First-principles data

Calculations on a surface Al atom (bonded to 6 O; 0.7 Å below the adsorbate-free surface's top heavy atom) beside the adsorbed product of the step SiMe3(NMe2) → SiMe3* + NMe2* on pristine α-Al2O3(0001) (θ = 0.73 nm⁻²) with PBEsol ΔSCF on r2SCAN+rVV10 geometries (remark: its lab check passed, but had no case like this; its calibration, in a metal, may not carry over; the product may have lower forms) yield a core-level Al 2p3/2 binding energy (from the vacuum level of the adsorbate-free surface, calibrated to one measured line) of 78.36 eV.